one adsorbed bismuth atom at a step with a triangular microfacet (B type) on the (111) surface of aluminum / transition-state theory on PBEsol with r²SCAN+rVV10's prefactor (remark: the same calculation in r2SCAN+rVV10 missed its lab check on barriers) / step-down hop rate per path at 25 °C: 290000 s⁻¹ / step-down hop rate per path at 100 °C: 6.2e+06 s⁻¹ / step-down hop rate per path at 250 °C: 2.1e+08 s⁻¹ / step-down hop rate per path at 400 °C: 1.5e+09 s⁻¹